Computed values

Compound, Method, Shortest interatomic distance to Si at the top of the lowest hopping barrier [Å], Height above the topmost atom of the clean surface at the saddle point of the lowest-barrier hop [Å], Bader charge in the transition state (TS) of the easiest hop [e], Magnitude of the Hirshfeld atomic spin population N↑ − N↓ of the adatom at the easiest hop's saddle point [Bohr magnetons]
"lone Pd atom adsorbed on Cl-covered Si(100)-2×1 (two Cl per dimer, one on each Si atom)", r2SCAN+rVV10, 2.36, -2.04, -0.31, 0.00